DFT results

SnGe3Si3 (space group Cm), P substituting for Si (site 5 of 6), 1 in 18 by r2SCAN -> cell length a 7.003 angstrom, b 4.038 angstrom, length of lattice vector c 23.07 angstrom, ⟨d⟩ from the doped site to its 4 NNs 2.454 angstrom, volume change per atom 0.251 %
triclinic HfTa2Nb5N8 (space group P1, no. 1), neutral nitrogen vacancy (site 7 of 8), 32-atom cell, from the pure elements by PBEsol (remark: doubtful: it relaxed to a cell whose proportions differ from the given one's by over 8%) -> formation enthalpy 3.15 eV
monoclinic Hf2Ta3Nb3C8 (space group C2/m, no. 12), titanium at the hafnium position, 1 in 4 by HSE06 -> ΔE_sub 0.01 eV
tetragonal Pd2CuSn (space group P4/mmm, no. 123), bismuth at the tin position, 1 in 8 by PBEsol -> density of states N(E) averaged over approximately E_F ± 0.4 eV 0.425 states/eV per atom
Ba3LaSn2O9 (space group P-3m1), neutral La-on-Ba antisite (site 2 of 2), 30-atom cell, from the pure elements by PBEsol -> formation enthalpy -2.21 eV
hexagonal ordered Cs2.5K0.5Bi (space group P-6m2, no. 187), neutral potassium-on-cesium antisite (next to 3 Bi and 6 Cs), 32-atom cell by PBEsol -> density of states N(E) averaged over approximately E_F ± 0.4 eV 0.591 states/eV per atom
orthorhombic Ge3SeS2 (space group Ima2, no. 46) by LDA (remark: doubtful: it includes the strain energy of another functional's geometry) -> mixing enthalpy with respect to Amm2 GeS and Amm2 GeSe 0.489 meV per atom
hexagonal Fe3Ge, cobalt at the iron position, 1 in 18 by HSE06 -> density of states N(E) averaged over approximately E_F ± 0.4 eV 0.338 states/eV per atom, spin polarisation near the Fermi level -24.96 %, total magnetic moment per cell 47.81 μB, maximum local spin moment 2.921 μB
trigonal HfSnSe4 (space group P-3m1, no. 164), vanadium at the tin position, 1 in 6 by PBEsol (remark: doubtful) -> total magnetic moment per cell 0.131 μB, maximum local spin moment 0.161 μB
chalcopyrite CuAlTe2, phosphorus at the copper position, 1 in 8 by PBEsol -> calculated HOMO-LUMO gap 0.000 eV
trigonal Pt3Pd2Zn4 (space group P-3m1, no. 164), (0001) surface plane, 8.0 Å film by PBEsol -> vacuum work function 5.08 eV
trigonal ULa2O6 (space group P-3m1, no. 164) by SevenNet-0 (machine-learned potential) -> ΔH_f -3.40 eV atom⁻¹